DFT results

When a zinc-on-zirconium substitution in monoclinic ZrO2 in P2_1/c (charge -1, spin 1/2, about C1 symmetry, nucleus: Zr with 7 O at 2.06 to 2.28 Å, 2.13 Å from the atom with the most spin) is calculated with DD-PBE0 on HSE06 geometries (remark: this charge is never the stable one; the isotropic part lacks core polarization), the axial ⁹¹Zr hyperfine coupling b (A∥ = a + 2b) is 0.53 MHz.